Simulation summary

| compound | case | theory | remark | result |
|---|---|---|---|---|
| InGaZnO4 in the amorphous phase | O atom (bonded to 2 In, 1 Ga and 1 Zn; 3.19 Å from the defect) at an O vacancy (charge 0; the missing O was bonded to 1 In and 3 Ga; nearest metals Ga at 1.8 Å, Ga at 2.3 Å, Ga at 2.3 Å, In at 2.4 Å and Ga at 3.6 Å) | DFT-r2SCAN | not checked against measurements; a learned potential made the glass; it may ionize in a larger cell; with the core hole its sign may differ | initial-state contribution to the O 1s binding energy shift from the average over O atoms in the defect-free film 0.22 eV; initial-state O 1s core-level binding energy shift relative to the same atom in the defect-free structure 0.11 eV |
| α-cristobalite SiO2(101) with 2.4 OSiMe3 and 2.4 OH per nm² | C atom (in C2H6N; bonded to 3 H and N; C-N 1.46 Å; one of 2 alike) of reacted Sn(NMe2)4 (split into C4H12N2Sn (with no bond to the surface), C2H6N (on Si) and C3H9N (with CH3 from the slab, with no bond to the surface)), coverage 0.61 per nm² | HSE06 ΔSCF on r²SCAN+rVV10 geometries | its lab check passed, but had no case like this; one of several forms of this termination; other products may be lower | C 1s core ionization energy (relative to the vacuum level of the surface with no adsorbate, calibrated using one experimental peak) 290.73 eV |